Computed values

compound  symmetry  case  method  remark  wavenumber of the lowest-lying optical phonon at the Brillouin zone centre (negative if imaginary) [cm-1]
Ba3HfTi2O9  P-3m1  -  SevenNet-0 (machine-learned potential)  -  -133.0
TiPtTe4  P-3m1  -  vdW-DF2  -  18.53
TiSnS2Se2  P-3m1  on the lattice of TiPtS2Se2  HSE06+D3(BJ)  -  52.04
Mn3Al  Fm-3m  -  SevenNet-0 (machine-learned potential)  not the ground state  86.50
B5PAsSb3  R3m  biaxially strained by -0.75% in the (10-10) plane  HSE06  -  74.05
ZrTi2Mo  P4/mmm  -  PET-OMat-S (machine-learned potential)  -  98.39
Si2CGe  Fmm2  -2.4% strain applied along the [001] axis  PBEsol  -  143.6
ordered CsAuSe1.5S0.5  Amm2  -  PBEsol  -  19.03